monoclinic BaSr₂Mg (C2/m), Cd_{Mg} defect, 1 of 8 replaced; WC; average DOS within approximately ±0.4 eV of the Fermi level: 1.006 states/eV per atom
tetragonal Hf₄RhAu (P4/mmm); optPBE-vdW; average DOS within approximately ±0.4 eV of the Fermi level: 0.611 states/eV per atom